Computed values

hybrid DFT (HSE06) gives interstitial H near the interface of SiO2 on the polar faces of 4H-SiC (model 3) (1.7 Å into the 4H-SiC from interface 1, the Si face, (0001), of 4H-SiC against SiO2, bonded to 1 C at charge +1, bonded to 3 Si at charge -1) (remark: one site in one model; this method missed its lab check) an effective correlation energy U (charge 0) of -0.99 eV.